Calculated properties

[DFT (r2SCAN)] NbNaS2 (P63/mmc, hexagonal), at 600 K: single-grain lattice thermal conductivity κ_l (a axis, 100 nm grain) = 6.5 W/m·K, intragranular κ_lat along the b axis (grain size 100 nm) = 6.5 W/m·K, lattice contribution to the thermal conductivity along c within one grain of size 100 nm = 1.7 W/m·K
[DFT (r2SCAN)] AuPtTe3 (P21/m, monoclinic), Te 3d photoelectron line, reference: NiTe2, in space group 164: binding energy relative to the Fermi level = 572.58 eV, XPS chemical shift = -0.04 eV, initial-state contribution to the binding energy shift = -0.19 eV, final-state contribution to the CLS = 0.15 eV
[HSE06 with spin–orbit coupling] RbGeCl3 (P21/m), holes: Seebeck coefficient at 900 K and a carrier concentration of 1e+18 cm⁻³ = 784 μV/K, Seebeck coefficient at 900 K and a carrier concentration of 1e+19 cm⁻³ = 586 μV/K, Seebeck coefficient at 900 K and a carrier concentration of 1e+20 cm⁻³ = 387 μV/K, Seebeck coefficient at 900 K and a carrier concentration of 1e+21 cm⁻³ = 187 μV/K
[DFT (r2SCAN)] CuTi2O2(PO4)2 (P21/c), at 300 K: a-axis lattice thermal conductivity = 3.6 W/m·K, κ_L,b = 4.0 W/m·K, lattice thermal conductivity along the c axis = 3.1 W/m·K
[DFT (r2SCAN)] GaScTeO6 (P-31c, trigonal): ν of the strongest IR band = 508 cm-1, maximum IR mode intensity = 1686 km/mol, total infrared absorption intensity = 7863 km/mol, largest ω_LO among the polar modes = 761 cm-1
[r²SCAN+rVV10] CdDy2Te4 (Fd-3m, cubic): vibrational Helmholtz free energy at 50 K = 16 meV per atom, vibrational Helmholtz free energy at 100 K = 8 meV per atom, vibrational Helmholtz free energy at 200 K = -23 meV per atom, vibrational Helmholtz free energy at 298 K = -66 meV per atom, vibrational Helmholtz free energy at 600 K = -243 meV per atom, vibrational Helmholtz free energy at 1000 K = -538 meV per atom
[r²SCAN+rVV10 and r²SCAN] Bi3InTe6 (R3m): average electronic dielectric constant = 22.35
[DFT (r2SCAN)] Ti5Si4 (P41212, tetragonal): average phonon frequency of the Ti atoms = 245 cm-1, average phonon frequency of the Si atoms = 326 cm-1